First-principles data

hydroxylated m-HfO<sub>2</sub>(001) with 7.6 bridging OH/nm², loss peak (mostly the O-H stretch of OH bonded to two Hf) in the infrared difference spectrum (after less before, reacting groups only, field normal to the surface, 20 cm-1 line width) of the step O-H* + O-HfCl3* → (O)2HfCl2* + HCl (earlier: HfCl4 binds at O-H and loses Cl as HCl; one surface proton had also moved), lateral cell size 1.1 nm²
functional: r²SCAN+rVV10
remark: such values missed their lab check in r2SCAN+rVV10; the product may have lower forms
harmonic vibrational frequency: 3823 cm^-1

zinc-blende GaP (space group F-43m), Cd atom occupying a Ga lattice site next to the H interstitial, charge -1, spin 1/2, about C3v symmetry, nucleus: H with 1 P at 1.51 Å, part of the defect and with the most spin
functional: HSE
remark: this charge is never the stable one
A<sub>iso</sub>(¹H): 316 MHz
¹H anisotropic hyperfine constant b (A∥ = a + 2b): 0.90 MHz
local spin population from Voronoi analysis: 0.180 electrons
atomic s spin population ρ<sub>s</sub> (PAW sphere): 0.080 electrons

P21/c ZrO<sub>2</sub> with 3.12% of the cations replaced by Si and 3.12% by Sn, cell and ions relaxed to zero stress, single Zr<sub>30</sub>SiSnO<sub>64</sub> SQS cell
functional: HSE06 on r²SCAN+rVV10 geometries
remark: not checked against measurements
total energy relative to the ferroelectric orthorhombic phase (Pca21): -61.3 meV per formula unit

Y<sub>2</sub>O<sub>3</sub> in non-crystalline form, one N2 molecule
functional: r²SCAN+rVV10
remark: not checked against measurements; a learned potential made the glass; in some cells the gas is partly an ion, which semilocal DFT favours, or a lower path may be missing, or counted from a lower form of the glass, or one of the path's saddles is unconfirmed, so the barrier may be too low
median of E<sub>TS</sub> − E<sub>min</sub> for diffusion over 5 cells (TS: highest point of the easiest path through the glass, min: lowest-energy site): 2.49 eV
E<sub>diff</sub> incl. ZPE (top of easiest path through the glass vs. lowest site, median of 5 cells): 2.49 eV

amorphous GaZnO_x (Ga/Zn = 2/1), H atom (neighbours Zn at 1.63 Å (which has 3 O), Zn at 1.67 Å (3 O); nearest O at 2.41 and 2.61 Å) at interstitial H (charge -1; as H on metal; nearest metals Zn at 1.6 Å, Zn at 1.7 Å, Zn at 2.8 Å, Ga at 3.0 Å and Zn at 3.1 Å)
functional: LAK on r²SCAN geometries
remark: such values missed their lab check, which had only other elements; a learned potential made the glass; usually not the lowest form at this charge
²H quadrupole coupling C_Q (eQV_zz/h): 0.079 MHz
asymmetry η<sub>Q</sub> of the quadrupole coupling tensor: 0.28

one helium atom introduced into the amorphous TaN structure, in one cell, at the most stable site, with nearby atoms N 2.16, N 2.30, N 2.33, N 2.41, Ta 2.49, Ta 2.65, Ta 2.97, Ta 3.01, Ta 3.06, Ta 3.09 Å away, without zero-point energy
functional: r²SCAN
remark: not checked against measurements; a learned potential made the glass
solution energy at the most stable site per atom, relative to He gas: 0.89 eV

interstitial oxygen in amorphous indium gallium oxide (In:Ga = 1:5), where, in charge state 0, a peroxide bond joins an O with 1.97 and 2.01 Å bonds to Ga and an O with 1.92 and 2.02 Å bonds to Ga, E<sub>F</sub> at the conduction band bottom, referenced to half the energy of O<sub>2</sub>
functional: r²SCAN
remark: a learned potential made the glass; not checked against measurements, and a related check on crystals missed; one site in one model; includes a lasting rearrangement of the glass
formation energy of the defect in the -2 charge state: -1.68 eV

amorphous In-Ga oxide (In:Ga = 1:2), O atom (neighbours Ga at 1.83 Å (which has 5 O), Ga at 1.86 Å (5 O), In at 2.17 Å (6 O)), defect-free, quenched sample 6, 1 eV broadening, energy scale calibrated to ZnO's measured peak
functional: LAK with a full core hole on r²SCAN geometries
remark: such values missed their lab check; a learned potential made the glass
O K-edge absorption threshold (taken at a cross-section of 0.25 Mb): 532.25 eV
O K-edge XAS centroid (528–548 eV): 538.96 eV
location of the 1st of 3 maxima in the O K-edge absorption cross-section: 534.1 eV
O K-edge NEXAFS peak energy (2nd peak out of 3): 537.0 eV
O K-edge absorption peak energy (3rd of 3 peaks): 539.2 eV